Calculated properties

Task: estimate the hybrid DFT (HSE06) result for aluminum replacing silicon adjacent to nitrogen replacing oxygen in alpha-quartz silicon dioxide (charge 0, spin 1, about C1 symmetry, nucleus: O with 1 Si at 1.59 Å and 1 Al at 1.70 Å, 2.71 Å from the atom with the most spin).
Answer: isotropic ¹⁷O hyperfine coupling a -7.17 MHz, axial ¹⁷O hyperfine coupling b (A∥ = a + 2b) -4.36 MHz, quadrupole coupling eQVzz/h of ¹⁷O -3.44 MHz, field-gradient asymmetry η 0.03, net spin on the atom (in its Voronoi cell) 0.050 electrons and net s spin on the atom (in its PAW sphere) 0.002 electrons